Calculated properties

[r2SCAN meta-GGA] vanadium digermanide [P6222], in the unit cell of TiGe2: D(E) averaged from about 0.2 eV below to about 0.2 eV above E_F = 0.492 states/eV per atom
[HSE06 hybrid DFT] Mg2ZrN2 [P-3m1] (remark: without LO-TO splitting): highest phonon wavenumber at q = 0 (without LO–TO splitting) = 528 1/cm
[r2SCAN meta-GGA] MoVSe4 [P-6m2]: highest spin moment of any atom = 1.117 μ_B
[DFT-LDA] rock-salt InP [Fm-3m], -2.25% uniaxial strain along [111], other dimensions held: frequency of the lowest Γ-point optical mode (negative values denote imaginary frequencies) = 188.5 1/cm
[SCAN] AlGa3P2AsSb [Pmm2]: V/N = 22.8 Å3/atom
[RPA@r²SCAN] HfTiIr6 [Fm-3m]: formation energy from the elements = -0.78 eV atom⁻¹
[r2SCAN meta-GGA] cadmium diarsenide [I4122], -3% biaxial strain parallel to (001), zero out-of-plane strain: calculated smallest direct gap = 1.163 eV
[r2SCAN meta-GGA] Zr2PdAu3 [P4mm]: D(E) averaged from about 0.2 eV below to about 0.2 eV above E_F = 0.384 states/eV per atom
[LAK] ScHfNO2 [I212121] (remark: doubtful: it includes the strain energy of another functional's geometry): formation energy from the elements = -3.04 eV atom⁻¹
[HSE06 hybrid DFT] Ti2NbCN2 [Imm2]: formation energy from the elements = -1.41 eV atom⁻¹
[GGA-PBEsol] Pt5In [P-62m], under biaxial strain of +1.6% in the (0001) plane: frequency of the lowest Γ-point optical mode (negative values denote imaginary frequencies) = 68.61 1/cm
[MACE-MPA-0 (machine-learned potential)] Ti3Ru [Immm] (remark: without LO-TO splitting): highest phonon wavenumber at q = 0 (without LO–TO splitting) = 219 1/cm
[MN12-SX] Zr3S5Te [P3m1], +3% uniaxial strain along [11-20]: D(E) averaged from about 0.2 eV below to about 0.2 eV above E_F = 0.106 states/eV per atom
[HSE06 hybrid DFT] Y2Sc2AlN5 [R3m], under uniaxial strain of +2% in the [1-100] direction, other dimensions fixed: calculated smallest direct gap = 2.030 eV, strain energy = 5.319 meV/atom, stress along the uniaxial loading direction (positive for tension) = 6.992 GPa
[r²SCAN+D3(BJ)] strontium thioaluminate [I422]: frequency of the lowest Γ-point optical mode (negative values denote imaginary frequencies) = 63.86 1/cm, average high-frequency dielectric constant = 4.302, static refractive index n(0) averaged over directions = 2.074, signed birefringence (n_ε − n_ω) = 0.104
[HSE06 hybrid DFT] Zr3TeSe2 [R32]: incompressibility = 120 GPa